{"formula": "amorphous InGaZnO4 (cooled at 3 K/ps)", "case": "Zn atom (bonded to 5 O at 1.98 to 2.25 Å), defect-free, quenched sample 7", "xc": "DFT-r2SCAN", "remark": "such values missed their lab check; a learned potential made the glass", "quadrupole coupling C_Q of ⁶⁷Zn [MHz]": 14.2, "field-gradient asymmetry η": 0.43}